Task: estimate the DFT-PBEsol result for orthorhombic Hf2 N4 V1 Zr1 [Pmmm, orthorhombic] (pressure: 12 GPa) (remark: doubtful: the cells may be in different spin or electronic states, so their differences needn't come from the stated change).
Answer: net spin moment 0.0 μ_B/atom

Q: What does DFT-r2SCAN give for MoNi3Ag4 [R3m] (on the lattice of CoNi3Ag4)?
A: The net spin moment is 0.2 μ_B/atom.

Task: estimate the rVV10 result for orthorhombic Br1 I2 Ti1 [Ama2, orthorhombic] (+3% [010] uniaxial strain) (remark: doubtful: the k-mesh, or the interpolation on it, may be too coarse).
Answer: net spin moment 0.0 μ_B/atom

Q: What does DFT (LDA) give for tetragonal Au4 Fe1 Mn1 Zn2 [P4/mmm, tetragonal]?
A: The net spin moment is 0.9 μ_B/atom.

Task: estimate the DFT-PBEsol result for CoPdAu2In [P3m1] (+2% uniaxial strain along [0001], other dimensions held).
Answer: net spin moment 0.0 μ_B/atom

Task: estimate the rev-vdW-DF2 result for tetragonal Ag1 Al5 Co4 [P4/mmm, tetragonal].
Answer: net spin moment 0.0 μ_B/atom

Q: What does rev-vdW-DF2 give for orthorhombic Cl1 Cr2 I1 Se2 [Pmm2, orthorhombic] ((001)-plane biaxial strain: +3%)?
A: The net spin moment is 1.0 μ_B/atom.

Q: What does DFT-HSE06 give for trigonal Al2 La3 O9 Ti1 [P-3m1, trigonal] (pressure: 12 GPa)?
A: The net spin moment is 0.1 μ_B/atom.

Q: What does DFT-r2SCAN give for monoclinic Mn1 Pt1 Si2 [P21, monoclinic] (ferromagnetic order)?
A: The net spin moment is 0.5 μ_B/atom.

Q: What does DFT-PBEsol give for Mo15Co [Pm-3m]?
A: The net spin moment is 0.1 μ_B/atom.

Q: What does DFT-r2SCAN give for TaMoIr2Co4 [Cmmm]?
A: The net spin moment is 0.3 μ_B/atom.

Q: What does r2SCAN+SOC give for tetragonal Np1 Os2 Si2 [I4/mmm, tetragonal]?
A: The net spin moment is 0.6 μ_B/atom.

Q: What does DFT-r2SCAN give for monoclinic Ag6 Co3 Cu6 Ru1 [Pm, monoclinic] (+1% [100] uniaxial strain)?
A: The net spin moment is 0.4 μ_B/atom.

Q: What does HISS give for rhombohedral F2 Np1 O2 [R-3m, rhombohedral] (+1% [11-20] uniaxial strain)?
A: The net spin moment is 0.2 μ_B/atom.

Task: estimate the HSE06+D3 result for OsCl4 [Cmmm] (-1% biaxial strain in the (001) plane).
Answer: net spin moment 0.0 μ_B/atom

Task: estimate the DFT-HSE06 result for tetragonal bilayer Ruddlesden–Popper La3Ni2O7.
Answer: net spin moment 0.2 μ_B/atom

Q: What does DFT-r2SCAN give for Co2InAg3Ru4 [Amm2]?
A: The net spin moment is 1.0 μ_B/atom.

Task: estimate the DFT-r2SCAN result for rhombohedral F6 Os1 Pb1 [R-3, rhombohedral].
Answer: net spin moment 0.2 μ_B/atom

Q: What does optB88-vdW give for Au2CoSn [P4/mmm]?
A: The net spin moment is 0.4 μ_B/atom.

Task: estimate the DFT-PBEsol result for Ag2Sb2MnTe6 [C2/m].
Answer: net spin moment 0.3 μ_B/atom

Task: estimate the PBEsol+SOC result for hexagonal Dy2O3.
Answer: net spin moment 2.0 μ_B/atom

Task: estimate the DFT-r2SCAN result for orthorhombic Cr1 Hf2 N4 Ti1 [Pmm2, orthorhombic] ((100)-plane biaxial strain: -0.8%).
Answer: net spin moment 0.3 μ_B/atom

Q: What does DFT-r2SCAN give for tetragonal Ag1 As1 Au1 Mn1 Te4 [I-4, tetragonal]?
A: The net spin moment is 0.5 μ_B/atom.

Q: What does DFT-PBEsol give for cubic Ag1 Ti1 [Pm-3m, cubic]?
A: The net spin moment is 0.5 μ_B/atom.